First-principles data

ordered In₀.₅Al₀.₅Sb (R3m, #160), -2% uniaxial strain parallel to [0001]
functional: PBE
mean atomic volume: 32.8 Å3/atom

ordered Cd₀.₂Zn₀.₈Se (R3m, #160), under biaxial strain of -0.5% in the (0001) plane
functional: PBEsol
hole conductivity effective mass (directional harmonic mean): 0.279 m₀
energy relative to the unstrained structure: 0.534 meV/atom
average in-plane stress (tensile positive): -0.582 GPa

TiNbAlC (P3̄m1, #164), +1.5% biaxial strain in (0001), no Poisson relaxation
functional: PET-MAD-S 1.6 (machine-learned potential)
energy relative to the unstrained structure: 7.317 meV/atom
average in-plane stress (tensile positive): 5.312 GPa

Hf₃Ti₂NbN₆ (Amm2, #38)
functional: PBE
DOS within ~0.4 eV of E_F: 0.375 states/eV per atom